First-principles data

Q: What does r²SCAN give for perovskite NaSbO3 (space group Pnma) (at 600 K)?
A: The lattice thermal conductivity (a) is 4.0 W/(m K), the lattice thermal conductivity (b) is 4.1 W/(m K) and the lattice thermal conductivity (c) is 4.5 W/(m K).

Task: estimate the r2SCAN+U result for V$_{3}$Si$_{2}$O$_{8}$ (space group Pc, monoclinic) (300 K).
Answer: lattice thermal conductivity 15 W/(m K), isotopically pure lattice thermal conductivity 15 W/(m K), lattice thermal conductivity in 100 nm grains 7.9 W/(m K), lattice thermal diffusivity 5.3 mm²/s, isochoric heat capacity 2.74 MJ/(m³ K) and heat capacity weighted anharmonic linewidth percent of frequency 0.95

Q: What does r²SCAN give for Sr$_{2}$Sb$_{2}$O$_{5}$ (space group Pnma, orthorhombic) (600 K)?
A: The lattice thermal conductivity is 1.6 W/(m K), the isotopically pure lattice thermal conductivity is 1.6 W/(m K), the lattice thermal conductivity in 100 nm grains is 1.3 W/(m K), the lattice thermal diffusivity is 0.76 mm²/s, the isochoric heat capacity is 2.14 MJ/(m³ K) and the heat capacity weighted anharmonic linewidth percent of frequency is 5.9.

Q: What does r²SCAN give for ZnAlCrS$_{4}$ (space group Imma, orthorhombic) (300 K)?
A: The lattice thermal conductivity (a) is 15 W/(m K), the lattice thermal conductivity (b) is 17 W/(m K) and the lattice thermal conductivity (c) is 16 W/(m K).

Q: What does r²SCAN give for ZrNb$_{3}$O$_{6}$ (space group R-3, rhombohedral) (600 K)?
A: The lattice thermal conductivity (a) is 5.3 W/(m K), the lattice thermal conductivity (b) is 5.3 W/(m K) and the lattice thermal conductivity (c) is 6.2 W/(m K).

Task: estimate the r2SCAN+rVV10 result for Sr$_{3}$SeS$_{2}$ (space group P-3m1, trigonal) (600 K).
Answer: lattice thermal conductivity 3.7 W/(m K), isotopically pure lattice thermal conductivity 3.7 W/(m K), lattice thermal conductivity in 100 nm grains 2.8 W/(m K), lattice thermal diffusivity 2.5 mm²/s, isochoric heat capacity 1.45 MJ/(m³ K) and heat capacity weighted anharmonic linewidth percent of frequency 2.4

Task: estimate the r²SCAN result for ScUS3 (space group Cmcm) (at 300 K).
Answer: lattice thermal conductivity (a) 6.2 W/(m K), lattice thermal conductivity (b) 3.0 W/(m K) and lattice thermal conductivity (c) 3.8 W/(m K)

Task: estimate the r²SCAN result for Au$_{3}$SnP$_{7}$ (space group P2$_{1}$/m, monoclinic) (600 K).
Answer: lattice thermal conductivity 0.74 W/(m K), isotopically pure lattice thermal conductivity 0.74 W/(m K), lattice thermal conductivity in 100 nm grains 0.60 W/(m K), lattice thermal diffusivity 0.36 mm²/s, isochoric heat capacity 2.06 MJ/(m³ K) and heat capacity weighted anharmonic linewidth percent of frequency 5.3